Computed values

crystal & symmetry & method & result \\
\hline
trigonal AgIrTeO$_6$ & #163 & DFT (r2SCAN) & electron occupation of the 5p subshell per tellurium atom 1.3; occupied Te 5p band center relative to the valence band maximum -6.76 eV; electron occupation of the 2p subshell per oxygen atom 4.9; occupied O 2p band center relative to the valence band maximum -4.24 eV \\
tetragonal LaY$_2$In$_9$ & #123 & DFT (r2SCAN) & electron occupation of the 5d subshell per lanthanum atom 2.5; E$_F$-referenced center of mass of the occupied La 5d partial DOS -2.17 eV; electron occupation of the 4f subshell per lanthanum atom 0.1; E$_F$-referenced center of mass of the occupied La 4f partial DOS -1.09 eV; electron occupation of the 4d subshell per yttrium atom 2.3; E$_F$-referenced center of mass of the occupied Y 4d partial DOS -2.13 eV \\
Sc2Pt4GaSi & Amm2 & DFT (r2SCAN) & electron occupation of the 4p subshell per gallium atom 2.4; E$_F$-referenced center of mass of the occupied Ga 4p partial DOS -3.89 eV; electron occupation of the 3p subshell per silicon atom 2.9; E$_F$-referenced center of mass of the occupied Si 3p partial DOS -4.66 eV \\
orthorhombic La$_2$PtAuGe$_4$ & #38 & DFT (r2SCAN) & electron occupation of the 5d subshell per lanthanum atom 2.1; E$_F$-referenced center of mass of the occupied La 5d partial DOS -2.69 eV; electron occupation of the 4f subshell per lanthanum atom 0.2; E$_F$-referenced center of mass of the occupied La 4f partial DOS -1.83 eV; electron occupation of the 5d subshell per platinum atom 8.9; E$_F$-referenced center of mass of the occupied Pt 5d partial DOS -4.18 eV \\
monoclinic Na$_2$Pb$_3$ThTe$_6$ & #12 & r2SCAN+rVV10 & electron occupation of the 6s subshell per lead atom 2.0; occupied Pb 6s band center relative to the valence band maximum -7.36 eV; electron occupation of the 6p subshell per lead atom 1.7; electron occupation of the 6d subshell per thorium atom 2.4; electron occupation of the 5f subshell per thorium atom 0.6; occupied Th 5f band center relative to the valence band maximum -1.12 eV \\
Ba3Ga2N4 & Pnna & DFT (r2SCAN) & electron occupation of the 5p subshell per barium atom 5.9; occupied Ba 5p band center relative to the valence band maximum -12.40 eV; electron occupation of the 4s subshell per gallium atom 0.8; occupied Ga 4s band center relative to the valence band maximum -7.13 eV; electron occupation of the 4p subshell per gallium atom 1.1; occupied Ga 4p band center relative to the valence band maximum -3.13 eV \\
CaPaNb2O8 & I-4 & DFT (r2SCAN) & electron occupation of the 6d subshell per protactinium atom 1.4; occupied Pa 6d band center relative to the valence band maximum -6.90 eV; electron occupation of the 5f subshell per protactinium atom 1.7; occupied Pa 5f band center relative to the valence band maximum -2.42 eV; electron occupation of the 4d subshell per niobium atom 2.6; occupied Nb 4d band center relative to the valence band maximum -6.93 eV \\
thiospinel CuFeRh$_4$S$_8$ & - & DFT (r2SCAN) & electron occupation of the 3p subshell per sulfur atom 4.5; occupied S 3p band center relative to the valence band maximum -3.90 eV \\
orthorhombic BaPdO$_2$ & #63 & DFT (r2SCAN) & electron occupation of the 5p subshell per barium atom 5.9; occupied Ba 5p band center relative to the valence band maximum -12.73 eV; electron occupation of the 4d subshell per palladium atom 8.6; occupied Pd 4d band center relative to the valence band maximum -3.31 eV; electron occupation of the 2p subshell per oxygen atom 5.0; occupied O 2p band center relative to the valence band maximum -3.81 eV \\
NaGdW2O8 & I-4 & DFT (r2SCAN) & electron occupation of the 2p subshell per oxygen atom 4.8; occupied O 2p band center relative to the valence band maximum -2.14 eV \\
C12H15O2S4Sb & P-1 & r2SCAN+rVV10 & electron occupation of the 2p subshell per carbon atom 2.8; occupied C 2p band center relative to the valence band maximum -4.74 eV; electron occupation of the 2p subshell per oxygen atom 4.2; occupied O 2p band center relative to the valence band maximum -5.30 eV; electron occupation of the 3p subshell per sulfur atom 4.2; occupied S 3p band center relative to the valence band maximum -2.01 eV \\
tetragonal Th$_2$N$_2$Po & #139 & DFT (r2SCAN) & electron occupation of the 6d subshell per thorium atom 1.8; occupied Th 6d band center relative to the valence band maximum -2.97 eV; electron occupation of the 5f subshell per thorium atom 0.6; occupied Th 5f band center relative to the valence band maximum -1.93 eV; electron occupation of the 2p subshell per nitrogen atom 3.8; occupied N 2p band center relative to the valence band maximum -2.52 eV \\
tetragonal HfZr$_2$Ru$_5$Si$_2$ & #127 & DFT (r2SCAN) & electron occupation of the 3p subshell per silicon atom 2.7; E$_F$-referenced center of mass of the occupied Si 3p partial DOS -4.60 eV \\
Pd13In3 & Amm2 & DFT (r2SCAN) & electron occupation of the 4d subshell per palladium atom 9.3; E$_F$-referenced center of mass of the occupied Pd 4d partial DOS -2.47 eV; electron occupation of the 5s subshell per indium atom 1.0; E$_F$-referenced center of mass of the occupied In 5s partial DOS -6.42 eV; electron occupation of the 5p subshell per indium atom 1.9; E$_F$-referenced center of mass of the occupied In 5p partial DOS -3.65 eV \\
ZrCoNiAl & F-43m & DFT (r2SCAN) & electron occupation of the 3p subshell per aluminum atom 2.6; E$_F$-referenced center of mass of the occupied Al 3p partial DOS -3.17 eV \\
rhombohedral PtGaO$_2$ & #166 & DFT (r2SCAN) & electron occupation of the 2p subshell per oxygen atom 4.9; E$_F$-referenced center of mass of the occupied O 2p partial DOS -5.86 eV \\